* SnPb3SSe2Te in Pmmm: PBEsol ΔEf -0.5 eV/atom
* SnSO in Pna21: MACE-MPA-0+D3(BJ) (machine-learned potential) (remark: doubtful: it relaxed to a cell whose proportions differ from the given one's by over 8%) ΔEf -1.0 eV/atom
* Hg₂AsI in R3m: AM05 (remark: doubtful: it includes the strain energy of another functional's geometry) ΔEf -0.1 eV/atom
* R-niobium pentoxide: MACE-MPA-0 (machine-learned potential) ΔEf -2.7 eV/atom; vs experiment: Nb2O5 (phase not stated): formation enthalpy = -455.2 kcal/mol, or -2.82 eV/atom (298 K, combustion calorimetry)
* Ga₂ZrHf₅N₂ in Cm: PBE (remark: doubtful: it includes the strain energy of another functional's geometry) ΔEf -1.0 eV/atom
* Na4BaSrCd2Sb4 in Pm: SevenNet-l3i5 (machine-learned potential) ΔEf -0.6 eV/atom
* AlIn₄P₅ in R3m: PBEsol (remark: doubtful: it includes the strain energy of another functional's geometry) ΔEf -0.3 eV/atom
* Pt₃PdAs₈ in R-3: PET-OMAD-S (machine-learned potential) ΔEf -0.5 eV/atom
* HfTi₂CN₂ in Immm: LDA (remark: doubtful: it includes the strain energy of another functional's geometry) ΔEf -1.8 eV/atom
* HfSSe in P3m1: PBE (remark: doubtful: it includes the strain energy of another functional's geometry) ΔEf -1.5 eV/atom
* Ga₂Al₃As₃Sb₂ in R3m: MACE-MPA-0 (machine-learned potential) ΔEf -0.3 eV/atom
* Pt₂VSe₆ in C2/m: PBE+D3(BJ) (remark: doubtful: the cell's symmetry or starting geometry may have kept it from a lower structure) ΔEf -0.4 eV/atom